DFT results

With r²SCAN+rVV10, we obtain for the (112̄0) PbGeTeO₆ surface (space group P312) (d_slab = 10.2 Å) a surface energy of 1.18 J m⁻².
Calculations on the (100) SrIr₂As₂ surface (space group I4/mmm) (d_slab = 4.0 Å) with HSE (remark: doubtful: it includes the strain energy of another functional's geometry) yield a surface energy of 0.99 J m⁻².
With GGA-PBEsol, we obtain for the (100) surface of Pd3Te2 (space group Cmcm) (3.9 Å film) a surface energy of 0.49 J m⁻².
With r²SCAN+SOC, we obtain for the (001) CsGaSe₂ surface (space group C2/c) (d_slab = 11.3 Å) (remark: doubtful: it includes the strain energy of another functional's geometry) a surface energy of 0.34 J m⁻².
With EAM (force field), we obtain for the (100) surface of Co4Ni8Cu (space group C2/m) (3.9 Å film) a surface energy of 2.24 J m⁻².
With WC, we obtain for the (100) KHS surface (space group Cmcm) (d_slab = 4.6 Å) (remark: doubtful: it includes the strain energy of another functional's geometry) a surface energy of 0.14 J m⁻².
With HSEsol, we obtain for the (0001) La₂Pd₆B surface (space group R3̄m) (d_slab = 10.3 Å) (remark: doubtful: it includes the strain energy of another functional's geometry) a surface energy of 1.04 J m⁻².
Calculations on the (311) L12 TiIr₃ surface (space group Pm3̄m) (d_slab = 6.9 Å) with vdW-DF-C09 (remark: doubtful: it includes the strain energy of another functional's geometry) yield a surface energy of 3.84 J m⁻².
Calculations on the (100) TaCo₄Ga₃ surface (space group I4/mmm) (d_slab = 8.2 Å) with r²SCAN yield a surface energy of 1.95 J m⁻².
Calculations on the (100) Pd₈As₂P surface (space group C2/m) (d_slab = 13.5 Å) with r²SCAN yield a surface energy of 1.13 J m⁻².
With r²SCAN, we obtain for the (100) BaCo₂Si₂ surface (space group I4/mmm) (d_slab = 7.8 Å) a surface energy of 1.38 J m⁻².
With PET-OMat-S (machine-learned potential), we obtain for the (010) Fe₄Co₄PtNi surface (space group Amm2) (d_slab = 7.2 Å) a surface energy of 2.36 J m⁻².
With GGA-PBEsol, we obtain for the (101̄0) Sc₂Rh₃Ga surface (space group P3̄m1) (d_slab = 7.6 Å) a surface energy of 2.09 J m⁻².
With r²SCAN, we obtain for the (101) BaZnSe₂ surface (space group P4₂/m) (d_slab = 12.8 Å) a surface energy of 0.33 J m⁻².
Calculations on the (110) surface of ScPtPdIn (space group F-43m) (9.2 Å film) with GGA-PBEsol yield a surface energy of 1.29 J m⁻².
Calculations on the (110) ZrTaC surface (space group C2/m) (d_slab = 9.1 Å) with GGA-PBEsol yield a surface energy of 2.91 J m⁻².
Calculations on the (100) Au₃InGaSb surface (space group P2₁/m) (d_slab = 7.7 Å) with MACE-MPA-0 (machine-learned potential) yield a surface energy of 0.52 J m⁻².
With N12, we obtain for the (110) Bi₃SbS₆ surface (space group Cmc2₁) (d_slab = 8.5 Å) (remark: doubtful: it includes the strain energy of another functional's geometry) a surface energy of 0.09 J m⁻².
With MACE-MPA-0 (machine-learned potential), we obtain for the (110) ordered Mg₀.₅Zn₀.₅Ag surface (space group Fm3̄m) (d_slab = 4.5 Å) a surface energy of 0.72 J m⁻².
With HSE, we obtain for the (001) surface of LuPO4 (space group I41/a) (5.5 Å film) a surface energy of 0.72 J m⁻².
Calculations on the (112̄0) ordered LaIn₀.₂₅Ga₀.₇₅ surface (space group R3̄m) (d_slab = 13.3 Å) with r²SCAN (remark: doubtful: the cell's symmetry or starting geometry may have kept it from a lower structure) yield a surface energy of 0.92 J m⁻².
Calculations on the (001) Pd₃PtGe₂ surface (space group C2/c) (d_slab = 7.6 Å) with GGA-PBEsol yield a surface energy of 1.41 J m⁻².
With PET-OMAD-S (machine-learned potential), we obtain for the (100) V₇Mo₂ surface (space group C2/m) (d_slab = 17.9 Å) a surface energy of 3.01 J m⁻².
Calculations on the (010) ScTaCo₂Bi₂ surface (space group Pmn2₁) (d_slab = 8.6 Å) with SG4 (remark: doubtful: it includes the strain energy of another functional's geometry) yield a surface energy of 1.93 J m⁻².